Computed values

O vacancy in the vicinity of the a-InGaZn4O7/a-HfO2 interface, site with 2 Hf and 1 Zn neighbors in amorphous HfO2, 0.2 Å away from interface 1 / r2SCAN (remark: one site in one model; one charge is only metastable; the defect moves or rebonds away from this site; a lower structure may be missing; the same calculation in HSE06 missed its lab check) / transition level above valence band of amorphous InGaZn4O7 (+2/0) 3.62 eV
O vacancy in the vicinity of the a-InGaZn4O7/a-Al2O3 interface, a-InGaZn4O7 side, 5.0 Å from interface 2, local coordination 1 Ga + 3 In + 1 Zn / HISS (remark: one site in one model; the glass itself may hold the carrier; not converged with the cell's size; a lower structure may be missing; the same calculation in HSE06 missed its lab check) / transition level above valence band of amorphous InGaZn4O7 (+2/0) 3.04 eV